DFT results

Formula  System  Functional  Remark  E_ads of the reactant prior to reaction (more negative = stronger binding) [eV]  Reaction energy from the separated reactants to the product [eV]  Reaction energy relative to the separated reactants, at the most favorable site found [eV]
hydroxylated α-quartz SiO2(0001) with 9.7 geminal silanols per nm²  etch step (*O)2SiF2 + HF(g) → (*O)SiF3 + *OH (HF breaking the Si-O back bond), 1.44 nm² cell  r²SCAN+rVV10  not checked against measurements  -0.70  -0.19  -0.45